{"compound": "gaseous V(OMe)", "system": "name: methoxovanadium", "method": "binary-encounter-Bethe (BEB) theory on Hartree-Fock orbitals with an ωB97M-V threshold", "remark": "not checked against measurements; Hartree-Fock's electronic state may differ from DFT's", "peak total electron-impact ionization cross section [Å²]": 8.50, "electron energy at the peak of the ionization cross section [eV]": 74}